DFT results

* surface reaction O₂(ads) → 2 O(ads) on O-precovered tetragonal MoSi₂(112) (Si termination, 12.1 O/nm²), in-plane cell area 1.24 nm²: optB88-vdW//rev-vdW-DF2 (remark: the same calculation in rev-vdW-DF2 missed its lab check on clean surfaces' barriers; the surface itself rearranges; the layer rearranges into a higher form than its reference, and a lower one may exist; the layer has a lower arrangement that the search missed; may include a further rebuilding of the surface; the path may rise further; only an estimate, as no saddle converged) Ea,rev (from separately adsorbed products) 3.97 eV
* C on Si's site near the interface of nitrided SiO2 on the polar faces of 4H-SiC, 5.8 Å into the 4H-SiC from interface 1, the Si face, (0001), of 4H-SiC against nitrided SiO2, at a site bonded to 4 C: DFT-HSE06 (remark: one site in one model; one charge is only metastable; this method missed its lab check; includes rebonding) vertical +1-to-0 level measured from the valence band maximum of 4H-SiC 1.40 eV, E_rel (q: +1 → 0, after the vertical transition) 1.50 eV, mass-weighted distortion ΔQ (+1/0) 3.3 amu^½ Å
* H–Si(100)(2×1) with one Si–H bond per dimer atom, band of the skeletal bend at CH bonded to two C and Ru (mixed with the antisymmetric Ru-C stretch of CH bonded to two C and Ru; 2 modes per cell) at the reacting site after the step Si-H* + RuCp2 → Si-Ru(C5H5)* + CpH, in-plane cell area of 1.2 nm²: DFT-PBEsol (remark: the product may have lower forms) intensity-weighted mean harmonic frequency 576 cm^-1
* the gas-phase protolysis BCl3 + N2H4 → BCl2NHNH2 + HCl: ωB97X-D3(BJ) internuclear separation of the reacting B–Cl bond in the first reactant 1.74 angstrom, Mayer bond order (MBO) of the reactive B–Cl bond in the first reactant 1.33, Hirshfeld charge q_B in reactant 1 0.16 e, length of the reacting H–N bond in the second reactant 1.02 angstrom, MBO(H–N) for the reacting bond in the second reactant 0.99